First-principles data

formula, symmetry, case, measured, method, remark, result
D024 TiNi3 (0001) surface, -, t_film = 10.4 Å, -, EAM (force field), -, specific surface energy 1.73 J m-2
ordered InSe0.5S0.5, No. 164, "atomically thin sheet, 1L", -, PBE+D3(BJ), -, E_form -0.48 eV per atom
Ba3Al2Si2 (100) surface, No. 71, t_film = 10.6 Å, -, GGA-PBE, doubtful: it includes the strain energy of another functional's geometry, specific surface energy 0.78 J m-2
YNb5VSn6, No. 35, -, -, r²SCAN, -, calculated E_gap 0.00 eV
chalcopyrite AgGaS2, I-42d, "(110) surface, 10.0 Å film", -, r²SCAN+D4, -, E_vac − E_VBM 6.21 eV
ordered In0.25Ga0.25Al0.5P (010) surface, No. 8, t_film = 9.8 Å, -, GGA-PBEsol, -, specific surface energy 0.86 J m-2
ordered In0.75Ga0.25Se0.75S0.25, -, "substitutional Pb on the In site (next to 1 In, 1 S and 2 Se) in a sheet, Pb doping level: 16.7%", -, SCAN, -, vacuum work function 4.80 eV
ordered Al0.25In0.75P0.5As0.25Sb0.25, No. 6, "substitutional Zn on the In site (next to 1 As, 1 P and 2 Sb), Zn doping level: 16.7%", -, r²SCAN, -, cell length a 7.260 angstrom; unit-cell parameter b 4.113 angstrom; lattice constant c 7.435 angstrom; mean distance between the dopant and its 4 nearest neighbours 2.512 angstrom; ΔV/V (per-atom volumes) -3.709 %
cobalt metal (Co), -, "(111)-cut slab, approximately 8 Å thick, with Ag on the outermost Co sites", -, GGA-PBE, -, magnetic moment per atom 0.81 μ_B/atom
GeSiCSn, P3m1, -, -, GGA-PBEsol, -, atomic volume 18.3 A^3/atom
gold (Au), -, "(110) face, t_film = 10.1 Å", "Au (fcc, Fm-3m): mean surface energy = 1.4 J/m² (solid surface tension)", r²SCAN+SOC, doubtful: it includes the strain energy of another functional's geometry, specific surface energy 1.13 J m-2
TiNbSi4 (110) surface, No. 22, t_film = 8.3 Å, -, GGA-PBEsol, -, electronic density of states near the Fermi level (within about 0.2 eV) 0.476 states/eV per atom